Computed values

When Si3Ge4 (space group C2/m) (at 4 GPa) is calculated with GGA-PBEsol, the calculated smallest direct gap is 0.839 eV.

We ran M11-L on LiVSe$_2$ (space group R3m) (biaxial ε$_∥$ = +1.5%, (0001) plane) (remark: doubtful: the gap is so narrow that the bands may be inverted) and found that its CBM effective mass is 0.71 mₑ.